Computed values

compound, space group, case, method, result
Sc2VTe4, "Cm, no. 8", -, DFT (r2SCAN), rigidity modulus 30 GPa; modulus of elasticity in tension 74 GPa
Ti5VRh6, "Immm, no. 71", neutral rhodium vacancy defect, DFT (r2SCAN), change in net magnetic moment per vacancy 0.60 μB